Calculated properties

reactant adduct in the vapor-phase ligand-exchange step SnCl$_{2}$ + SiH$_{2}$I$_{2}$ → SnClI + SiH$_{2}$ClI, multiplicity: singlet | PW6B95-D3(BJ)//ωB97X-D3(BJ) (remark: not checked against measurements) | relative enthalpy ΔH at 298 K (isolated reactants taken as zero) -36.2 kJ/mol
reactant complex of the gas-phase protolysis Pt(CH3)2(cod) + CH3CH(CH3)OH → Pt(CH3CH(CH3)O)(CH3)(cod) + CH4, singlet; cod: 1,5-cyclooctadiene | PBE0-D3(BJ)//ωB97X-D3(BJ) (remark: not checked against measurements) | relative enthalpy ΔH at 298 K (isolated reactants taken as zero) -29.5 kJ/mol
product complex of the gas-phase abstraction Pt(CH3)2(cod) + O → Pt(cyclo[CH2CH2CHCHCH2CHCHCH])(CH3)2 + OH, triplet; cod: 1,5-cyclooctadiene | r2SCAN-D4//ωB97X-D3(BJ) (remark: not checked against measurements) | relative enthalpy ΔH at 298 K (isolated reactants taken as zero) -176.1 kJ/mol
encounter complex in the gas-phase protolytic reaction of WO(NH$_{2}$)$_{3}$F with NH$_{3}$ yielding WO(NH$_{2}$)$_{4}$ and HF, multiplicity: singlet | r2SCAN-D4//ωB97X-D3(BJ) (remark: not checked against measurements) | relative enthalpy ΔH at 298 K (isolated reactants taken as zero) -27.4 kJ/mol
product complex of the gas-phase ligand exchange Hf(N(CH3)2)3Cp + AlCl3 → Hf(N(CH3)2)2CpCl + Al(N(CH3)2)Cl2, multiplicity: singlet | PBE0-D3(BJ)//ωB97X-D3(BJ) (remark: not checked against measurements) | relative enthalpy ΔH at 298 K (isolated reactants taken as zero) -244.8 kJ/mol
the product complex of the gas-phase protolysis Si(NH2)3(OCH3) + NH3 → Si(NH2)4 + CH3OH, singlet | PW6B95-D3(BJ)//ωB97X-D3(BJ) (remark: not checked against measurements) | relative enthalpy ΔH at 298 K (isolated reactants taken as zero) 22.3 kJ/mol
intermediate of the gas-phase ligand exchange Ti(N(CH3)2)2Cl2 + BH3 → TiH(N(CH3)2)Cl2 + BH2N(CH3)2, singlet state, old and new bonds both present | ωB97M-V//ωB97X-D3(BJ) (remark: not checked against measurements) | relative enthalpy ΔH at 298 K (isolated reactants taken as zero) -162.8 kJ/mol
product complex of the gas-phase abstraction Ru(EtCp)2 + F → Ru(cyclo[C(CHCH3)CHCHCHCH])(EtCp) + HF, doublet state | r2SCAN-D4//ωB97X-D3(BJ) (remark: not checked against measurements) | relative enthalpy ΔH at 298 K (isolated reactants taken as zero) -238.7 kJ/mol